First-principles data

compound & system & functional & remark & shift in electron barrier height (positive if the EWF increases) [eV] \\
\hline
Sc_Hf in an MIM capacitor (monoclinic HfO$_{2}$(010) dielectric, Mo(110) electrodes, 5.6 extra O/nm²) & interface #1, 3.2 Å from the electrode's outermost atomic layer, in the monoclinic phase of HfO$_{2}$, CN = 7 (O), 9.4×10¹³/cm² & r²SCAN & one site in one model; another form of the defect shifts it differently; only its sign was checked against measurements & 0.20 \\